We ran HSE on a neutral N monovacancy (V$_\text{N}$) in OsCd$_{2}$C$_{6}$N$_{6}$ (P-31m, #162) (30-atom supercell, elemental reference states) (remark: doubtful: it includes the strain energy of another functional's geometry) and found that its formation energy E$_{f}$ is 4.62 eV.
When the (11-20) TiNiAl$_{2}$ surface (P3m1, #156) (5.6-Å-thick slab) is calculated with EAM (force field), the surface energy σ is 1.28 J m-2.
We ran GAM on substitutional Cl on the S site (Cl$_\text{S}$) (next to 3 W) in a sheet of TaW$_{2}$SnS$_{8}$ (1/32 substitution) (remark: doubtful) and found that its electron work function is 5.73 eV.
When Cl substituting for I in ZrIBr2 (Ama2) (1 in 8) is calculated with TM (remark: doubtful: the cells may differ in a second way, such as a distortion that only some of them made, so their differences needn't come from the stated change), the D(E) averaged from about 0.4 eV below to about 0.4 eV above E$_{F}$ is 0.463 states/eV per atom.
When MgZrRh (P4/nmm, #129) is calculated with PET-OMAD-S (machine-learned potential) (remark: without LO-TO splitting), the highest Γ-point phonon frequency is 300 cm^-1.
When the (100) surface of BaSrMg2Bi4 (I4mm) (11.6 Å film) is calculated with HSE, the calculated bandgap is 0.00 eV.
We ran SOGGA on the (010) MnZnF$_{4}$ surface (P2$_{1}$/c, #14) (9.6-Å-thick slab) (remark: not the ground state) and found that its calculated bandgap is 1.26 eV.
We ran SevenNet-l3i5 (machine-learned potential) on Fe$_{5}$Co$_{3}$PdNi (P4mm, #99) and found that its formation enthalpy is -0.11 eV atom⁻¹.
We ran r²SCAN+rVV10 on substitutional In on the Zn site (In$_\text{Zn}$) (next to 3 Se and 1 Te) in Zn$_{3}$Se$_{2}$Te (C222, #21) (1/12 substitution) (remark: doubtful: it includes the strain energy of another functional's geometry) and found that its substitution energy E$_{sub}$ is 1.41 eV.
We ran optB88-vdW on InNiSb (F-43m, #216) (remark: doubtful) and found that its D(E) averaged from about 0.4 eV below to about 0.4 eV above E$_{F}$ is 0.363 states/eV per atom.
When ZrSn3S5BrTe2 (Cm) (far pair) is calculated with GGA-PBEsol, the D(E) averaged from about 0.4 eV below to about 0.4 eV above E$_{F}$ is 0.281 states/eV per atom and the E(pair) − E(isolated defects) is 0.049 eV.
When Ca$_{2}$Pd$_{3}$Sb$_{2}$ (C2/m, #12) is calculated with r²SCAN, the minimum interatomic distance is 2.708 Å.
When a two-dimensional (2D) nanosheet of CaSb$_{2}$O$_{4}$ (C2/m, #12) (1-layer slab) is calculated with LDA, the hole effective mass (harmonic mean over directions) is 1.029 mₑ.
We ran BEEF-vdW on a neutral Hf monovacancy (V$_\text{Hf}$) in HfMoCr$_{4}$ (F-43m, #216) (24-atom supercell) and found that its D(E) averaged from about 0.4 eV below to about 0.4 eV above E$_{F}$ is 0.895 states/eV per atom.
We ran HSE on neutral Li at an interstitial site (Li$_\text{i}$) in MgSc$_{6}$HfN$_{8}$ (C2/m, #12) (48-atom supercell) and found that its calculated largest energy gap near the Fermi level is 1.079 eV and its calculated energy separation between the highest filled and lowest empty states is 0.000 eV.
We ran GGA-PBEsol on the (110) Hf$_{2}$Zr$_{3}$C$_{2}$N$_{3}$ surface (I4/mmm, #139) (4.6-Å-thick slab) and found that its surface energy σ is 1.87 J m-2.
We ran GGA-PBEsol on AgAlSiTe4 (I-4) and found that its calculated largest energy gap near the Fermi level is 0.924 eV and its calculated energy separation between the highest filled and lowest empty states is 0.924 eV.
We ran HSE on double perovskite In$_{2}$MnNiO$_{6}$ and found that its net magnetization is 0.50 μB per atom.
When a neutral Ag-on-Sc antisite defect (Ag$_\text{Sc}$) in Sc$_{2}$AgAl$_{2}$ (P4/mbm, #127) (30-atom supercell, elemental reference states) is calculated with PET-OMat-S (machine-learned potential), the formation energy E$_{f}$ is 1.05 eV.
When NiCu$_{3}$Al$_{2}$ (C2/m, #12) is calculated with PBEsol+DMFT, the calculated bandgap is 0.00 eV.
When the (001) Sc$_{3}$GeS$_{2}$ surface (Immm, #71) (5.6-Å-thick slab) is calculated with r²SCAN, the electron work function is 2.71 eV.
We ran GGA-PBEsol on the (010) K$_{2}$CdO$_{2}$ surface (Pbcn, #60) (6.1-Å-thick slab) (remark: doubtful: the cells may differ in a second way, such as a distortion that only some of them made, so their differences needn't come from the stated change) and found that its E$_{vac}$ − E$_{CBM}$ is 1.88 eV.
When LaPo (Fm-3m) is calculated with HSEsol, the volume per atom is 35.0 Å3/atom.
We ran r²SCAN on Nb$_{4}$Se$_{3}$S$_{3}$ (Pm, #6) and found that its elastic Debye temperature θ$_{D}$ is 337.9 K.
When In8P7N (P3m1) is calculated with MACE-MPA-0+D3(BJ) (machine-learned potential), the volume per atom is 24.1 Å3/atom.
When a (311) slab of Cu$_{3}$Ge (copper germanide) (Pm-3m, #221) (5.5-Å-thick slab) is calculated with GGA-PBEsol, the D(E) averaged from about 0.2 eV below to about 0.2 eV above E$_{F}$ is 0.337 states/eV per atom.
When Ge$_{2}$AlTaO$_{6}$ (R3, #146) is calculated with rev-vdW-DF2, the hole effective mass (harmonic mean over directions) is 0.632 mₑ.
We ran LDA on the (110) LaYInGa surface (P4mm, #99) (10.4-Å-thick slab) and found that its electron work function is 3.46 eV.
When the (10-10) V$_{3}$Mo$_{2}$Cr$_{4}$ surface (P-3m1, #164) (7.2-Å-thick slab) is calculated with N12, the D(E) averaged from about 0.2 eV below to about 0.2 eV above E$_{F}$ is 1.064 states/eV per atom.
When substitutional Sn on the Te site (Sn$_\text{Te}$) in PtTe$_{2}$ (platinum ditelluride) (P-3m1, #164) (5.56% Sn substitution) is calculated with SOGGA, the D(E) averaged from about 0.4 eV below to about 0.4 eV above E$_{F}$ is 0.340 states/eV per atom.
When BaFeRhAs$_{2}$ (I-4m2, #119) is calculated with GGA-PBEsol, the D(E) averaged from about 0.4 eV below to about 0.4 eV above E$_{F}$ is 0.599 states/eV per atom.
When the (100) Hg$_{3}$STe$_{2}$ surface (Cmc2$_{1}$, #36) (13.4-Å-thick slab) is calculated with GGA-PBEsol, the E$_{vac}$ − E$_{VBM}$ is 5.08 eV.